Calculated properties

* cubic Y4NiPt3Sb4 (space group P-43m): PBE density 8.740 g/cm³, mean distance to the nearest neighbour 2.810 Å, lattice constant a 6.561 Å, mean distance from Ni to its 8 nearest neighbours 2.795 Å, mean distance from Pt to its 8 nearest neighbours 2.857 Å
* rhombohedral YTi3O6 (space group R3): PBE density 4.722 g/cm³, mean distance to the nearest neighbour 2.034 Å, lattice constant a 5.299 Å, lattice constant c 14.25 Å, mean distance from Y to its 6 nearest neighbours 2.283 Å, mean distance from Ti to its 6 nearest neighbours 2.074 Å